First-principles data

r2SCAN molecular dynamics run on clean Mo(100) surface after addition of 1.3 F/nm², recoil ejection of MoF from the surface, recoil of 7.926 eV along the outward normal given to the entire MoF group with the ligands it shares with neighbours, 9 Mo–Mo and 1 F–Mo surface bonds, Mo 1.69 Å beneath the top atom, cell area 0.79 nm², 0 K, one trajectory finished: normal component of the MoF kinetic energy after 167.04 fs = 0.73 eV, normal component of the MoF kinetic energy after 219.34 fs = 0.42 eV